Simulation summary

* monoclinic CoFe3Pt4 (C2/m): EAM (force field) bulk modulus 219 GPa
* monoclinic Na5NpO6 (C2/m), (100)-plane biaxial strain: +0.75%: SOGGA11 average high-frequency dielectric constant 3.005, zero-frequency electronic refractive index (directional average) 1.734
* trigonal HfS8Sn2V (P3m1), +1% biaxial strain in (0001), no Poisson relaxation: rev-vdW-DF2 mean nearest-neighbour distance 2.535 Å, shortest Hf nearest-neighbour distance 2.544 Å, longest Hf bond length in the first coordination shell 2.544 Å
* orthorhombic Ba2CuP2 (Cmc21), sheared by +1.5% between the [100] and [001] axes: hybrid DFT (HSE06) calculated band gap 0.0 eV